Simulation summary

crystal, system, functional, remark, initial-state Ga 1s binding-energy shift (relative to its element's mean in the defect-free film) [eV], initial-state Ga 1s binding-energy shift (relative to the same atom without the defect) [eV]
amorphous In-Ga-Zn-O (In:Ga:Zn = 2:3:1), "Ga atom (bonded to 4 O; 3.42 Å from the defect) at an O vacancy (charge 0; the missing O was bonded to 2 Ga and 1 Zn; nearest metals Ga at 1.6 Å, Ga at 1.7 Å, Zn at 2.7 Å, Ga at 3.4 Å and Zn at 3.5 Å)", r²SCAN, not checked against measurements; a learned potential made the glass; with the core hole its sign may differ, 0.19, -0.11
amorphous ternary oxide containing indium and gallium in a mole ratio of 1 to 5, "Ga atom (with a share of the trapped electrons; neighbours O at 1.89, 1.92 and 2.09 Å; nearest metal In at 2.66 Å; 2.71 Å from the defect) at interstitial H (charge -1; as a hydroxyl; nearest metals Ga at 2.5 Å, In at 2.7 Å, Ga at 2.7 Å, Ga at 2.9 Å and Ga at 2.9 Å)", r²SCAN, "not checked against measurements; a learned potential made the glass; metals trap two of the electrons, and in HSE06 such forms are almost never as stable as charge +1; without the cell's charged background, about 0.2 eV higher per unit of positive charge; with the core hole its sign may differ", 0.26, 0.17
amorphous In-Ga-Zn-O (In:Ga:Zn = 5:1:6), "Ga atom (bonded to 4 O; 3.71 Å from the defect) at interstitial H (charge -1; as H on metal; nearest metals Zn at 1.6 Å, In at 2.6 Å, Zn at 2.7 Å, Ga at 3.1 Å and Zn at 3.1 Å)", r²SCAN, "not checked against measurements; a learned potential made the glass; usually not the lowest form at this charge; includes a lasting rearrangement of the glass; without the cell's charged background, about 0.2 eV higher per unit of positive charge; with the core hole its sign may differ", 0.16, 0.18
amorphous Ga2O3, "Ga atom (bonded to 4 O; 3.15 Å from the defect) at an O vacancy holding one H (charge -1; as H on metal; the missing O was bonded to 3 Ga; nearest metals Ga at 1.7 Å, Ga at 1.9 Å, Ga at 2.1 Å, Ga at 3.1 Å and Ga at 3.3 Å)", r²SCAN, "not checked against measurements; a learned potential made the glass; metals trap two of the electrons; includes a lasting rearrangement of the glass; without the cell's charged background, about 0.2 eV higher per unit of positive charge; with the core hole its sign may differ", 0.04, -0.16
amorphous In-Ga-Zn-O (In:Ga:Zn = 1:2:1), "Ga atom (with a share of the trapped electrons; neighbours O at 1.96, 1.98 and 2.01 Å; H at 1.76 Å; nearest metal Ga at 2.43 Å; 1.36 Å from the defect) at an O vacancy holding one H (charge -1; as H on metal; the missing O was bonded to 2 Ga and 1 Zn; nearest metals Ga at 1.4 Å, Ga at 2.1 Å, Zn at 2.6 Å, Ga at 2.9 Å and Ga at 3.1 Å)", r²SCAN, "not checked against measurements; a learned potential made the glass; it may ionize in a larger cell; metals trap two of the electrons, and in HSE06 such forms are almost never as stable as charge +1; without the cell's charged background, about 0.2 eV higher per unit of positive charge; with the core hole its sign may differ", -0.02, -0.10
amorphous ternary oxide containing gallium and zinc in a mole ratio of 1 to 1, "Ga atom (bonded to 4 O; 3.04 Å from the defect) at an O vacancy holding one H (charge +1; as H on metal; the missing O was bonded to 1 Ga and 2 Zn; nearest metals Zn at 1.7 Å, Zn at 2.0 Å, Ga at 2.9 Å, Ga at 3.0 Å and Ga at 3.4 Å)", r²SCAN, "not checked against measurements; a learned potential made the glass; without the cell's charged background, about 0.2 eV higher per unit of positive charge; with the core hole its sign may differ", 0.56, 0.12
amorphous ternary oxide containing indium and gallium in a mole ratio of 1 to 1, "Ga atom (bonded to 4 O; 2.50 Å from the defect) at interstitial H (charge +1; as a hydroxyl; nearest metals Ga at 2.5 Å, In at 2.7 Å, In at 2.7 Å, Ga at 2.8 Å and In at 3.1 Å)", r²SCAN, "not checked against measurements; a learned potential made the glass; without the cell's charged background, about 0.2 eV higher per unit of positive charge; with the core hole its sign may differ", 0.02, 0.10
amorphous In-Ga-Zn-O (In:Ga:Zn = 1:4:1), "Ga atom (bonded to 5 O; 3.92 Å from the defect) at an O vacancy holding one H (charge +1; as H on metal; the missing O was bonded to 2 Ga; nearest metals Ga at 1.8 Å, Ga at 2.4 Å, Zn at 2.7 Å, Ga at 2.9 Å and Zn at 3.0 Å)", r²SCAN, "not checked against measurements; a learned potential made the glass; without the cell's charged background, about 0.2 eV higher per unit of positive charge; with the core hole its sign may differ", -0.09, 0.04